Computed values

non-crystalline InGaZnO<sub>4</sub>, O atom (bonded to 1 In, 2 Ga and 1 Zn; 3.28 Å from the defect) at interstitial H (charge +1; as a hydroxyl; nearest metals Ga at 2.4 Å, In at 2.5 Å, In at 2.7 Å, In at 2.9 Å and In at 3.0 Å); HSE06 on r2SCAN geometries (remark: such values missed their lab check; a learned potential made the glass; the sign means little, as η is near 1); quadrupole coupling C_Q of ¹⁷O -2.37 MHz